{"compound": "bare TiN(100) surface", "system": "reaction butanal → C4H7O* + H* (by C-H scission, with the H going to the surface's N), supercell area of 1.16 nm²", "method": "RPBE//r2SCAN+rVV10", "remark": "not checked against measurements", "reaction energy (from the separated reactants to the adsorbed products) [eV]": 0.47}
{"compound": "(0001) face of β-Si₃N₄ bearing 6.0 NH₂ and 6.0 NH per 100 Å²", "system": "reaction N-SiH2I* + H → N-SiHI* + H2 (hydrogen abstraction by a radical; following N-H* + SiH2I2 → N-SiH2I* + HI; the grafted Si is bonded to one NH of the surface), simulation cell of area 1.50 nm²", "method": "HSE06-D3(BJ)//r2SCAN+rVV10", "theoretical gap of the thin slab with its surface states (before the step) [eV]": 4.44, "highest occupied level of the slab (before the step, relative to vacuum) [eV]": -5.41, "lowest unoccupied level of the slab (before the step, relative to vacuum) [eV]": -0.97, "theoretical gap of the thin slab with its surface states (after the step, with any gaseous product gone) [eV]": 2.47, "highest occupied level of the slab (after the step, with any gaseous product gone, relative to vacuum) [eV]": -5.30, "lowest unoccupied level of the slab (after the step, with any gaseous product gone, relative to vacuum) [eV]": -2.83}
{"compound": "Al₀.₇₅Sc₀.₂₅N:Ga (25 cat%), layered hexagonal structure with the layers fixed flat", "system": "fully relaxed Al₂₄Sc₁₂Ga₁₂N₄₈ supercell, one special quasi-random structure", "method": "r2SCAN+rVV10", "mean Bader charge of Al [e]": 2.51, "mean Bader charge of Ga [e]": 1.70, "mean Bader charge of Sc [e]": 1.89, "mean Bader charge of N [e]": -2.15}
{"compound": "O-covered Mo(110) (0.50 ML, threefold sites, 2×1)", "system": "O atom (bonded to C; O-C 1.13 Å) of intact adsorbed Mo(CO)6, 0.89 nm⁻² coverage", "method": "r2SCAN+rVV10", "remark": "at best metastable, as a reacted form is lower", "height above the adsorbate-free surface's top heavy atom [Å]": 3.7}